Task: estimate the DFT-r2SCAN result for Zr$_{5}$Au$_{3}$ (space group P4/mmm, #123).
Answer: theoretical density 10.43 g cm⁻³, decomposition energy (negative if stable) 25 meV/atom, E$_{coh}$ 5.28 eV/atom and electronic DOS g(E$_{F}$) 0.62 per eV per atom

Task: estimate the r²SCAN+U result for GeVO4 (space group Cmmm).
Answer: theoretical density 5.43 g cm⁻³ and decomposition energy (negative if stable) 6 meV/atom